According to r2SCAN, La2FeGa3 (space group P63/mmc) has a largest on-site spin moment (sphere-integrated) of 2.74 Bohr magnetons and an energy of the lowest competing magnetic order relative to the lowest altermagnetic order of -34 meV per magnetic atom. According to r2SCAN, ZrRhIrSn (space group I-4m2) has a cell volume per atom of 17 Å³ per atom.